Simulation summary

We ran r2SCAN on the (010) face of ordered Ta₀.₅Nb₀.₅NiAl₂ in No. 8 (7.5-Å-thick slab) and found that its DOS within ~0.2 eV of EF is 0.658 states/eV per atom.
When the (100) surface of InAu7Ge2 in I4/mmm (4.3 Å film) is calculated with HSE06, the DOS within ~0.2 eV of EF is 0.208 states/eV per atom.